Computed values

triclinic SbSeOF₇ (P1, triclinic) by r2SCAN+D3 => cell volume per atom 15.1 Å3/atom
monoclinic radium iron fluoride RaFeF₆ (C2/m, monoclinic) by r2SCAN+U => cell volume per atom 14.8 Å3/atom
Ta5ReRu4 (R-3m) by PBE => ΔHf -0.32 eV per atom
rhombohedral CaMgC₂O₆ (R32, rhombohedral) by HSE06 => computed electronic band gap 7.06 eV
orthorhombic cobalt nickel silicide CoNiSi (Pnma, orthorhombic) by r2SCAN => cell volume per atom 10.6 Å3/atom
monoclinic WBaON₂ (Pc, monoclinic) by HSE06 => computed minimum vertical gap between the valence and conduction bands 1.90 eV
monoclinic TcO₂·2H₂O (C2/m, monoclinic) by r2SCAN+rVV10 => largest atom-resolved magnetic moment 1.64 μB, saturation magnetization 0.00 T, ferromagnetic stabilization energy relative to the lowest competing magnetic order -101 meV per magnetic atom
rhombohedral LiPF₆ (R3̄, rhombohedral) by DD-r2SCANH => computed electronic band gap 15.85 eV